First-principles data

Calculations on gaseous AlF2Br (name: bromodifluoroaluminium) with ωB97X-D3(BJ) yield a harmonic frequency 1 of 6 (lowest to highest) of 161 1/cm, a harmonic frequency 2 of 6 (lowest to highest) of 212 1/cm, a harmonic frequency 3 of 6 (lowest to highest) of 255 1/cm, a harmonic frequency 4 of 6 (lowest to highest) of 422 1/cm, a harmonic frequency 5 of 6 (lowest to highest) of 816 1/cm and a harmonic frequency 6 of 6 (lowest to highest) of 945 1/cm.

With r2SCAN on r2SCAN+rVV10 geometries, we obtain for intact adsorbed NMe3 on (111) surface of TiN with a full oxygen overlayer where the next nitrogen layer would lie and hydrogen on every third oxygen atom (coverage 1.08 per nm²) (remark: an idealized termination) a work function (WF) of the surface with the adsorbed species of 2.08 eV.

With PBEsol, we obtain for Au on Rh's site next to a vacancy of Rh in Rh [Fm-3m] (in the lowest form on its migration path) (remark: this method missed its lab check) a P_min, lowest principal value of the elastic dipole tensor P_ij (P > 0 for expansion) of -3.7 eV, an intermediate principal elastic dipole component (sign convention: positive = expansive) of -2.7 eV and an elastic dipole tensor, max. principal value (> 0 for expansion) of -2.1 eV.

Calculations on the aqueous cleavage of the Si-Si bond of SiH2(OH)-SiH2PH2 (a cluster model of phosphorus-doped silicon) by F⁻ (3 further explicit waters, etchant at 1 mol/L, associative path) with DLPNO-CCSD(T)/CBS//B3LYP-D4 plus ωB97M-V/SMD solvation (remark: this method missed its lab check) yield a Gibbs free energy of the reactant complex relative to the separated reactants at 25 °C of 21.7 kJ mol⁻¹, a free energy of the Si–F bond-forming transition state TS1 relative to the isolated reactants at 25 °C of 52.8 kJ mol⁻¹, a Gibbs energy change from the separated reactants to the first intermediate (adduct) at 25 °C of 37.2 kJ mol⁻¹, a ΔG(TS2, Si–Si cleavage) vs. separated reactants at 25 °C of 57.4 kJ mol⁻¹, a free energy of intermediate 2, with the bond cleaved and a new group on the centre, relative to the isolated reactants at 25 °C of 44.7 kJ mol⁻¹ and a relative Gibbs energy of the third transition state (hydrogen transfer, 25 °C, separated reactants = 0) of 46.7 kJ mol⁻¹.

With HSE06 on r2SCAN geometries, we obtain for an O atom (bonded to 2 Ga and 1 Zn; 3.58 Å from the defect) at interstitial H (charge -1; as H on metal; nearest metals In at 1.7 Å, Ga at 1.9 Å, Ga at 2.9 Å, In at 3.4 Å and In at 3.5 Å) in amorphous InGaZnO4 (remark: such values missed their lab check; a learned potential made the glass; usually not the lowest form at this charge) a ¹⁷O quadrupolar coupling constant C_Q of 5.92 MHz.

Calculations on the reaction Al(CH3)Br2* → Al(CH3)Br* + Br* on Mo(111) with harmonic transition-state theory on rev-vdW-DF2 (remark: this method missed its lab check on barriers) yield a log10 of the forward rate constant in s⁻¹ at 200 °C of 10.3, a log10 of the forward rate constant in s⁻¹ at 300 °C of 10.7, a log10 of the forward rate constant in s⁻¹ at 400 °C of 10.9, a log10 of the site-normalized backward rate constant in s⁻¹ at unit coverages, 300 °C of 7.5 and a log10 of the reactive uptake coefficient per gas-surface collision at T = 300 °C of 0.0.

With ωB97M-V//ωB97X-D3(BJ), we obtain for the gas-phase dissociative ionization e⁻ + MnCp → Mn⁺ + Cp + 2 e⁻ (remark: not checked against measurements) a thermochemical threshold E_th(0 K) of 9.75 eV.

With r2SCAN+rVV10, we obtain for lone Ru adatom on a suspended 1H-MoS2 sheet, one layer thick, strained 2% in biaxial tension, with two nearest S vacancies on opposite surfaces (where it lands, in a periodic sheet of 79 atoms) a HOMO energy relative to the vacuum level on the atom's side of -5.43 eV and an E_LUMO − E_vac (atom side) of -4.75 eV.

With LDA, we obtain for P21/c HfO2 co-doped with 12.5% Gd and 6.25% Si on the cation sublattice, charge-compensated by vacancies on 3.12% of O sites (stress-free, one quasi-random Hf26Gd4Si2O62 cell) a direction-averaged clamped-strain static permittivity of 16.7, a lowest principal static κ at fixed strain of 14.4, a middle eigenvalue of the static dielectric tensor at fixed strain of 17.4 and a maximum principal value of the clamped static dielectric tensor (constant strain) of 18.4.

With HSE06 on r2SCAN+rVV10 geometries, we obtain for polar orthorhombic ZrO2 (space group 29) with cation-site Ba at 3.12% and compensating O vacancies on 1.56% of the O sublattice ((111) film at -1% biaxial strain, one quasi-random Zr31BaO63 cell) (remark: not checked against measurements) a theoretical band-gap energy (counting any defect levels) of 5.28 eV.

With r2SCAN, we obtain for a complex of a H interstitial defect and a H interstitial defect in GaN (charge 0, C3v symmetry, atom: one of the defect's two H, with 1 H as neighbours) an on-site force constant along the stiffest axis (all other atoms fixed) of 37.0 eV/Å², an on-site force constant along the intermediate principal axis (all other atoms fixed) of 4.33 eV/Å², an on-site force constant along the softest direction (all other atoms fixed) of 4.27 eV/Å² and a harmonic ZPE(H) − ZPE(D) of 83 meV.

Calculations on an isolated neutral S–Sr atom pair (lowest electronic state found, positive if the Sr end is positive) with scalar-relativistic r2SCAN yield a dipole moment at a separation of 0.5 Å of 2.66 D, a dipole moment at a separation of 0.6 Å of 3.27 D, a dipole moment at a separation of 0.7 Å of 3.24 D, a dipole moment at a separation of 0.8 Å of 2.57 D, a dipole moment at a separation of 0.9 Å of 2.12 D and a dipole moment at a separation of 1 Å of 1.99 D.

Calculations on the aqueous cleavage of the Si-O bond of Si(C2H5)(OH)2-OSiH3 (a cluster model of a low-k film or a silane's monolayer) by HF (3 further explicit waters, etchant at 1 mol/L, associative path) with LC-ωPBE-D3(BJ)/SMD//B3LYP-D4 (remark: this method missed its lab check) yield a Gibbs free energy of the reactant complex relative to the separated reactants at 25 °C of 21.9 kJ mol⁻¹, a Gibbs energy change from the separated reactants to the first intermediate (adduct) at 25 °C of 72.7 kJ mol⁻¹, a ΔG(IM2) relative to isolated reactants (adduct, T = 25 °C) of 50.8 kJ mol⁻¹ and a relative free energy of the product complex (PC) at 25 °C, with the sum of the isolated reactants set to zero of 16.8 kJ mol⁻¹.

Calculations on 3C-SiC:Al (F-43m, [Al] = 1.8×10²¹ cm⁻³, 3.7% of C sites) (periodic array of neutral dopants, at the undoped r2SCAN lattice, no spin-orbit coupling) with TASK on r2SCAN geometries (remark: not checked against measurements; the valence band edge is ill-defined) yield a theoretical mean energy of the second-lowest minority-spin impurity band in the gap (above the valence band edge) of 1.65 eV, a theoretical bottom of the second-lowest minority-spin impurity band in the gap (above the valence band edge) of 1.32 eV, a theoretical top of the second-lowest minority-spin impurity band in the gap (above the valence band edge) of 2.01 eV, a filling of the second-lowest minority-spin impurity band in the gap of 53 %, a share on Al of the second-lowest minority-spin impurity band in the gap of 20 % and a fraction of the second-lowest minority-spin in-gap impurity band localized on the neighbors of Al of 31 %.

With HSE06, we obtain for a H interstitial defect in baddeleyite-type HfO2 a d_NN(H–O) at q = +1 of 0.98 Å and a d_NN(H–Hf) at q = -1 of 1.98 Å.

Calculations on gaseous Zn(OiPr) (name: isopropoxozinc) with r2SCAN-D4//ωB97X-D3(BJ) (remark: not checked against measurements) yield an IE_v of 8.24 eV, a VEA of 1.37 eV, an EA_ad of 1.62 eV and an E(neutral) − E(anion) at the anion's equilibrium geometry of 1.89 eV.

Calculations on the ClOF⁺ + O + 2e⁻ channel in electron ionization of gaseous ClO2F with r2SCAN-D4//ωB97X-D3(BJ) (remark: not checked against measurements) yield a thermochemical threshold E_th(0 K) of 13.86 eV.

With transition-state theory on r2SCAN+rVV10, we obtain for one adsorbed B atom on an Ir(111) substrate (remark: this method missed its lab check on barriers) a per-path rate constant for hopping in the lowest-barrier direction at 25 °C of 890 s⁻¹, a per-path rate constant for hopping in the lowest-barrier direction at 100 °C of 94000 s⁻¹, a per-path rate constant for hopping in the lowest-barrier direction at 250 °C of 1.9e+07 s⁻¹ and a per-path rate constant for hopping in the lowest-barrier direction at 400 °C of 3.6e+08 s⁻¹.

Calculations on an Al atom (in CH5AlN; bonded to N and C, and to 2 O of the surface) of the adsorbed product of the step O-AlMe2* + NH3 → O-AlMe(NH2)* + CH4 (earlier: AlMe3 monomer binds at O-H and loses Me as CH4) on (101)-oriented α-cristobalite SiO2 with a single-silanol surface concentration of 4.9 × 10¹⁴ cm⁻² (coverage 0.61 per nm²) with PBEsol ΔSCF on r2SCAN+rVV10 geometries (remark: its lab check passed, but had no case like this; its calibration, in a metal, may not carry over; the product may have lower forms) yield an Al 2p3/2 core-level binding energy (CLBE, from the surface's pre-adsorption vacuum level, aligned to one measured peak) of 79.35 eV.

With r2SCAN, we obtain for H interstitial in amorphous In-Ga-O (In:Ga = 1:5) (charge -1, as a hydroxyl whose O is bonded to Ga at 1.97 Å, In at 2.21 Å, In at 2.63 Å, with the next O 1.61 Å from H) (remark: a learned potential made the glass; this method's wavenumbers just missed their lab check) a harmonic O–H bond-stretching wavenumber of 3146 1/cm, a d(O–H) of 0.992 Å and a q_Bader(H) of 0.61 e.

Calculations on gaseous MoCp2F (name: bis(cyclopentadienyl)fluoromolybdenum) with ωB97M-V//ωB97X-D3(BJ) yield a Mo 4d character of the added electron's orbital in the geometry-optimised anion of 60 %, a C 2p character of the added electron's orbital in the geometry-optimised anion of 32 %, a F 2p character of the added electron's orbital in the geometry-optimised anion of 5 % and an RMS radius of the excess-electron orbital in the relaxed anion of 1.8 Å.

With RPBE on rescaled r2SCAN geometries, we obtain for an O interstitial defect in cubic IrAl [Pm-3m, no. 221] (most stable site, O next to 2 Al and 2 Ir, O taken from O2 gas) (remark: not checked against measurements; the real crystal is probably full of vacancies, unlike this ideal one) a solution energy without ZPE correction of 1.17 eV and a solution energy including r2SCAN zero-point energy of 1.23 eV.

Calculations on a Si dangling bond (backed by two Si and one Ge) near the interface of nitrided SiO2 on Si0.75Ge0.25(110) strained to Si (0.9 Å into the Si0.75Ge0.25 from interface 2, total charge 0, reaction: Si• + H2 → Si-H + H) with r2SCAN + harmonic transition-state theory (remark: one path at one site in one model; the released atom ends up bonded, not free; only H's modes are counted; no tunnelling; the same calculation in HSE06 missed its lab check) yield a k_f,H/k_f,D at 125 °C of 3.9, a k_f,H/k_f,D at 400 °C of 2.7, a reverse H/D kinetic isotope effect at 125 °C of 4.1 and a reverse H/D kinetic isotope effect at 400 °C of 2.3.

With r2SCAN-D4//ωB97X-D3(BJ), we obtain for gas-phase Co(CO)(NO)(N2)⁺ production via e⁻ + Co(CO)2(NO)(N2) → Co(CO)(NO)(N2)⁺ + CO + 2e⁻ (remark: not checked against measurements) a thermochemical threshold E_th(0 K) of 9.56 eV.

Calculations on interstitial H in a non-crystalline In-Ga-Zn mixed oxide (In:Ga:Zn = 1:4:1 by moles of metal) (charge +1, as a hydroxyl whose O is bonded to In at 2.16 Å, In at 2.45 Å, with the next O 2.42 Å from H) with r2SCAN (remark: a learned potential made the glass; this method's wavenumbers just missed their lab check) yield a harmonic O–H bond-stretching wavenumber of 3676 1/cm, a d(O–H) of 0.970 Å and a q_Bader(H) of 0.58 e.

Calculations on cubic Al [Fm-3m, no. 225] (under a constant hydrostatic pressure of 4 GPa, in tension along [100], other stresses relaxed, stress and strain counted from the hydrostatic state) with RPBE yield a tensile Cauchy stress σ at a strain of 1% of 0.83 GPa, a tensile Cauchy stress σ at a strain of 2.5% of 2.09 GPa, a tensile Cauchy stress σ at a strain of 5% of 4.03 GPa, a tensile Cauchy stress σ at a strain of 7.5% of 5.82 GPa, a tensile Cauchy stress σ at a strain of 10% of 7.49 GPa and a tensile Cauchy stress σ at a strain of 12.5% of 8.96 GPa.

Calculations on pseudomorphic Al on Nb(110) with r2SCAN+rVV10 yield a lower principal misfit strain (positive if stretched) (against its own fcc (111)) of -4.7 %, a higher principal misfit strain (positive if stretched) (against its own fcc (111)) of 16.8 % and a coherency strain relative to bcc (110) with the same volume per atom (tensile positive) of 4.0 %.

Calculations on an O atom (of a hydroxyl; neighbours Zn at 2.06 Å (which has 3 O), In at 2.27 Å (6 O), In at 2.34 Å (6 O); H at 0.968 Å; 0.97 Å from the defect) at interstitial H (charge -1; as a hydroxyl; nearest metals Zn at 2.3 Å, In at 2.6 Å, Ga at 2.7 Å, In at 2.8 Å and Ga at 2.8 Å) in amorphous In-Ga-Zn oxide (In:Ga:Zn = 1:1:4) with LAK ΔSCF on r2SCAN geometries (remark: a learned potential made the glass; it may ionize in a larger cell; metals trap two of the electrons, and in HSE06 such forms are almost never as stable as charge +1; without the cell's charged background, about 0.2 eV higher per unit of positive charge) yield a XPS chemical shift ΔE_b of the O 1s level relative to its mean in the defect-free film of 1.58 eV.

Calculations on anatase TiO2 co-doped with 4 In and 4 Sb on Ti sites per 8 formula units (lowest arrangement found, stress-free, space group I-4m2, the ideal anatase cell's axes a ≤ b, single domain at 0 K and fixed strain) with r2SCAN+rVV10 with PBEsol's Born charges and ε∞ (remark: this method missed its lab check) yield a dielectric constant along b between fields of ±1 MV/cm of 10.3, a b-axis polarization induced by an electric field of 1 MV/cm of 0.83 μC/cm2 and a b-axis energy storage density (ESD) at 1 MV/cm of 0.41 J/cm³.

Calculations on a Zn atom (neighbours O at 1.95, 1.96, 2.00 and 2.08 Å; nearest metal Zn at 2.97 Å; 2.32 Å from the defect) at interstitial H (charge +1; as a hydroxyl; nearest metals Zn at 2.3 Å, Zn at 2.3 Å, In at 2.6 Å, In at 2.9 Å and In at 3.0 Å) in In-Ga-Zn oxide (amorphous, 3:1:2 metal atomic ratio) with LAK ΔSCF on r2SCAN geometries (remark: not checked against measurements; a learned potential made the glass; without the cell's charged background, about 0.2 eV higher per unit of positive charge) yield a XPS chemical shift ΔE_b of the Zn 2p level relative to its mean in the defect-free film of 0.43 eV.

Calculations on the cleavage of the B–F bond of [B(OH)3-F]⁻ by OH⁻ in water (3 further explicit waters, etchant at 1 mol/L, dissociative path) with ωB97M-V/SMD//B3LYP-D4 (remark: this method missed its lab check; continuum solvation is poor at so high a charge) yield a Gibbs free energy of the reactant complex relative to the separated reactants at 25 °C of 34.6 kJ mol⁻¹, a Gibbs energy of the first transition state relative to the separated reactants (B-F breaks, 25 °C) of 50.6 kJ/mol, a Gibbs energy of the reaction intermediate referenced to the infinitely separated reactants (after bond scission, with no group in its place, 25 °C) of 22.7 kJ mol⁻¹, a Gibbs free energy of TS2 (B–O bond formation with H transfer) relative to the separated reactants at 25 °C of 58.6 kJ mol⁻¹ and a relative free energy of the product complex (PC) at 25 °C, with the sum of the isolated reactants set to zero of 1.2 kJ mol⁻¹.

With PBE0-D3(BJ), we obtain for the gas-phase reaction [WF5]2 → 2 WF5 (remark: not checked against measurements; a ground state's spin is unsure) a 298 K dissociation enthalpy of 126.4 kJ mol⁻¹ and a reaction entropy change at 298 K, 1 bar of 215 J/(mol K).